DFT results

Calculations on the Ce1 Co3 Cu2 (11-20) surface [P6/mmm] with RPBE yield a WF of 3.79 eV.
With r²SCAN, we obtain for the Pt4 Si1 (112) surface [P4/nmm] a WF of 5.43 eV.